| crystal | symmetry | system | method | result |
|---|---|---|---|---|
| GeSi2O6 | C2 | +2% uniaxial strain along [001], other dimensions held | PET-OMAD-S (machine-learned potential) | energy relative to the unstrained cell 1.551 meV/atom; uniaxial stress, positive in tension 1.855 GPa |
| TaNbAsP | Cm, monoclinic | -1.2% uniaxial deformation along [010] | SevenNet-l3i5 (machine-learned potential) | energy relative to the unstrained cell 1.493 meV/atom; uniaxial stress, positive in tension -2.337 GPa |
| Bi2Te2Se | R-3m | -3% biaxial strain in the (0001) plane, other dimensions held | PBE+D3(BJ) | energy relative to the unstrained cell 19.14 meV/atom; mean in-plane stress, positive in tension -3.429 GPa |
| GeSc2Se2Te2 | I-4m2, tetragonal | +1.5% uniaxial deformation along [100] | PET-OMAD-S (machine-learned potential) | energy relative to the unstrained cell 2.300 meV/atom; uniaxial stress, positive in tension 1.872 GPa |
| In3PAs2 | Pmm2, orthorhombic | biaxially strained by +2% in the (001) plane | GGA-PBEsol | energy relative to the unstrained cell 4.677 meV/atom; mean in-plane stress, positive in tension 1.396 GPa |
| MoWS4 | P-6m2, hexagonal | biaxially strained by -1% in the (0001) plane | PET-OMat-S+D3(BJ) (machine-learned potential) | energy relative to the unstrained cell 3.144 meV/atom; mean in-plane stress, positive in tension -2.871 GPa |
| CsGaS2-mC16 | - | -0.5% uniaxial deformation along [010] | GGA-PBE | energy relative to the unstrained cell 0.084 meV/atom; uniaxial stress, positive in tension -0.074 GPa |
| beta-SnSe | Cmcm, orthorhombic | ε = +1.6% along [001], all other strain components zero | rev-vdW-DF2 | energy relative to the unstrained cell 1.542 meV/atom; uniaxial stress, positive in tension 1.179 GPa |